[GGA-PBEsol] CdHgZn2Cl8, 2D sheet (remark: doubtful: it includes the strain energy of another functional's geometry): enthalpy of mixing from the two-dimensional end members CdZnCl4 and HgZnCl4 of the same structure type = 0.641 meV atom⁻¹